Simulation summary

With harmonic transition-state theory on RPBE//rev-vdW-DF2, we obtain for the reaction Ru(dmbd)(CO)3* → Ru(dmbd)(CO)2* + CO* on Ru(0001) precovered with 10.1 H per nm² (1.59 nm² cell, dmbd: 2,3-dimethylbutadiene) (remark: the search may have missed a lower arrangement of the layer; may be too fast, as any rise to the separated fragments isn't counted) a log10 k_fwd (s⁻¹) at 200 °C of 13.0, a log10 k_fwd (s⁻¹) at 300 °C of 13.1, a log10 k_fwd (s⁻¹) at 400 °C of 13.1 and a log10(reaction probability per collision from the gas) at 300 °C, site blocking by the layer ignored of -4.8. With harmonic transition-state theory on optB88-vdW//rev-vdW-DF2, we obtain for CCHCHCO* → CHCHC* + CO* on Rh(211) (remark: the same calculation in rev-vdW-DF2 missed its lab check on barriers) a log10 k_fwd (s⁻¹) at 200 °C of 11.4, a log10 k_fwd (s⁻¹) at 300 °C of 11.8, a log10 k_fwd (s⁻¹) at 400 °C of 12.2 and a log10 of the reverse rate coefficient in s⁻¹ per surface site at 300 °C, for unit coverages of the reacting species of 1.4. Calculations on the reaction NH* + O* → OH* + N* on Mo/N-terminated β-Mo2N(001) with harmonic transition-state theory on optB88-vdW//rev-vdW-DF2 (remark: the same calculation in rev-vdW-DF2 missed its lab check on barriers; the barrier may be too low, as DFT didn't follow the whole path; a much lower path may exist) yield a log₁₀(k1/s⁻¹), forward step, per site with θ = 1 for each adsorbed reactant, T = 200 °C of -0.6, a log₁₀(k1/s⁻¹), forward step, per site with θ = 1 for each adsorbed reactant, T = 300 °C of 1.7, a log₁₀(k1/s⁻¹), forward step, per site with θ = 1 for each adsorbed reactant, T = 400 °C of 3.3 and a log10 of the reverse rate coefficient in s⁻¹ per surface site at 300 °C, for unit coverages of the reacting species of 4.3. Calculations on the reaction Ir(MeCp)(cod)* → Ir(cyclo[C(CH2)CHCHCHCH])(cod)* + H* on Ir(111) precovered with 1.2 (MeCp) per nm² (1.61 nm² cell, cod: 1,5-cyclooctadiene) with harmonic transition-state theory on r²SCAN+rVV10//rev-vdW-DF2 (remark: the same calculation in rev-vdW-DF2 missed its lab check on clean surfaces' barriers; may be too fast, as any rise to the separated fragments isn't counted) yield a log10 k_fwd (s⁻¹) at 200 °C of 4.9, a log10 k_fwd (s⁻¹) at 300 °C of 6.2 and a log10 k_fwd (s⁻¹) at 400 °C of 7.2. Calculations on cyclo[CCCHCHCH]* → cyclo[CCCCHCH]* + H* on Al/Ir-terminated IrAl(110) with harmonic transition-state theory on RPBE//rev-vdW-DF2 yield a log10 k_fwd (s⁻¹) at 200 °C of -6.7, a log10 k_fwd (s⁻¹) at 300 °C of -3.3, a log10 k_fwd (s⁻¹) at 400 °C of -1.0 and a log10 of the reverse rate coefficient in s⁻¹ per surface site at 300 °C, for unit coverages of the reacting species of 8.6. Calculations on the cyclo[CH(SiCl)CHCHCHCH](a) → Cp(a) + SiCl(a) step on a NiSi2(111) slab with Si termination with harmonic transition-state theory on optB88-vdW//rev-vdW-DF2 (remark: the same calculation in rev-vdW-DF2 missed its lab check on barriers) yield a log10 k_fwd (s⁻¹) at 200 °C of 7.0, a log10 k_fwd (s⁻¹) at 300 °C of 8.3, a log10 k_fwd (s⁻¹) at 400 °C of 9.2 and a log10 of the reverse rate coefficient in s⁻¹ per surface site at 300 °C, for unit coverages of the reacting species of 8.7. Calculations on the H2* + I* → HI* + H* step on the Si-terminated (112) facet of tetragonal MoSi2 with harmonic transition-state theory on rev-vdW-DF2 (remark: this method missed its lab check on barriers) yield a log₁₀(k1/s⁻¹), forward step, per site with θ = 1 for each adsorbed reactant, T = 200 °C of 1.0, a log₁₀(k1/s⁻¹), forward step, per site with θ = 1 for each adsorbed reactant, T = 300 °C of 2.4, a log₁₀(k1/s⁻¹), forward step, per site with θ = 1 for each adsorbed reactant, T = 400 °C of 3.4 and a log10 of the reverse rate coefficient in s⁻¹ per surface site at 300 °C, for unit coverages of the reacting species of 11.8. Calculations on the reaction EtCpH* → (EtCp)* + H* on Al/Co-terminated CoAl(110) (EtCpH: 1-ethylcyclopentadiene) with harmonic transition-state theory on RPBE//rev-vdW-DF2 yield a log10 k_fwd (s⁻¹) at 200 °C of 10.4, a log10 k_fwd (s⁻¹) at 300 °C of 11.1, a log10 k_fwd (s⁻¹) at 400 °C of 11.6, a log10 of the reverse rate coefficient in s⁻¹ per surface site at 300 °C, for unit coverages of the reacting species of 5.4 and a reactive sticking coefficient at 300 °C (log10) of -5.7.